DFT results

* L12 Pt3In (Pm-3m), -1.5% biaxial strain in the (001) plane: r²SCAN resistivity–mean free path product in the basal plane 9.278 10⁻¹⁶ Ω m², ρ × λ parallel to the c axis 10.22 10⁻¹⁶ Ω m², E_strained − E_unstrained 6.283 meV per atom, mean in-plane stress σ_∥ (positive = tensile) -4.179 GPa
* hcp Ag (P63/mmc): r²SCAN resistivity–mean free path product in the basal plane 8.249 10⁻¹⁶ Ω m², ρ × λ parallel to the c axis 8.890 10⁻¹⁶ Ω m²
* fcc copper, (001) in-plane biaxial strain of -0.75%: DFT-LDA resistivity–mean free path product in the basal plane 6.295 10⁻¹⁶ Ω m², ρ × λ parallel to the c axis 6.243 10⁻¹⁶ Ω m², E_strained − E_unstrained 0.642 meV per atom, mean in-plane stress σ_∥ (positive = tensile) -1.712 GPa
* hexagonal molybdenum phosphide, external pressure of 8 GPa: GGA-PBE resistivity–mean free path product in the basal plane 12.45 10⁻¹⁶ Ω m², ρ × λ parallel to the c axis 8.884 10⁻¹⁶ Ω m²
* δ-SnAu: GGA-PBEsol resistivity–mean free path product in the basal plane 10.38 10⁻¹⁶ Ω m², ρ × λ parallel to the c axis 12.24 10⁻¹⁶ Ω m²
* CsCl-type ZnY, (001) biaxial strain, ε_∥ = +2%, ε_⊥ = 0: GGA-PBEsol resistivity–mean free path product in the basal plane 10.51 10⁻¹⁶ Ω m², ρ × λ parallel to the c axis 10.64 10⁻¹⁶ Ω m², E_strained − E_unstrained 7.767 meV per atom, mean in-plane stress σ_∥ (positive = tensile) 2.753 GPa
* VTaC2 (P-3m1, No. 164), with the lattice vectors of MoVC2: GGA-PBEsol resistivity–mean free path product in the basal plane 6.897 10⁻¹⁶ Ω m², ρ × λ parallel to the c axis 9.131 10⁻¹⁶ Ω m²
* CuAgIrAl (P3m1, No. 156), with the lattice vectors of RuIrAgCu: GGA-PBEsol resistivity–mean free path product in the basal plane 9.534 10⁻¹⁶ Ω m², ρ × λ parallel to the c axis 10.09 10⁻¹⁶ Ω m²